DFT results

Br3F3K2Pd (P3m1) by r2SCAN+rVV10 → formation energy -1.60 eV/atom
CsK2Sb (Fm-3m) by an optimally tuned hybrid with spin-orbit coupling → calculated band gap 2.04 eV [experimental value: band gap 1.0 eV (cubic, p-type photocathode)]
Bi2PbTl (P-6m2) by r2SCAN meta-GGA → magnetic moment 0.00 μB/atom
Li7SbS2 (P3m1) by r2SCAN meta-GGA → density 2.30 g/cm³, energy above competing phases 98 meV/atom, cohesive energy 3.05 eV/atom
chalcopyrite P2SiZn by GW (G0W0@r2SCAN) → calculated band gap 2.12 eV [experimental value: band gap 2.13 eV (chalcopyrite, 300 K, pseudodirect, undoped)]
PaPtSn (F-43m) by r2SCAN meta-GGA → calculated band gap 0.00 eV
Cl4GaHg (P-1) by PBE+D3 → lattice energy 195.0 kJ/mol
La2PbPd2 (P4/mbm) by r2SCAN+rVV10 → bulk modulus 80 GPa